Simulation summary

Cr₂Nb₅TiC₄ (space group Pm, #6) was studied in PET-OMat-S (machine-learned potential), where its B0 equals 211 GPa.
V₂Ru₃Zr₃Si (space group P6̄, #174) was studied in PET-MAD-S 1.6 (machine-learned potential), where its B0 equals 169 GPa.
Within PET-OMat-S (machine-learned potential), SnSi₃C₂Ge₂ (space group P3m1, #156) is found to have a B0 of 93 GPa.
Within PET-OMat-S (machine-learned potential), NbTaV₂O₈ (space group C222, #21) is found to have a B0 of 167 GPa.
Within MACE-MPA-0 (machine-learned potential), IrPtRh2Ni2Al6 (space group I4mm) is found to have a B0 of 196 GPa.
Ga₂Li₂SO₃ (space group Pc, #7) was studied in SevenNet-0 (machine-learned potential), where its B0 equals 58 GPa.
Within PET-OMat-S (machine-learned potential), CoRuSi₂ (space group P2₁, #4) is found to have a B0 of 203 GPa.
ordered Zn₀.₂₅Cd₀.₇₅O (space group P4̄3m, #215) was studied in vdW-DF, where its B0 equals 96 GPa.
Zn₃Cd₂MgO₆ (space group C2, #5) was studied in SevenNet-0 (machine-learned potential), where its B0 equals 115 GPa.
Within MACE-MPA-0 (machine-learned potential), NiRuHf₂ (space group P4/mmm, #123) is found to have a B0 of 155 GPa.
Within PET-OMAD-S (machine-learned potential), GaAlPAs (space group Pm, #6) is found to have a B0 of 73 GPa.
NbTa₂C₃ (space group Immm, #71) was studied in PET-OMAD-S (machine-learned potential), where its B0 equals 297 GPa.